Simulation summary

| formula | space group | method | volume per atom [Å³ per atom] |
|---|---|---|---|
| SrAuAl6 | P4/mmm | r2SCAN | 20 |
| Ca3Pd9B2As | P-3m1, trigonal | r2SCAN | 17 |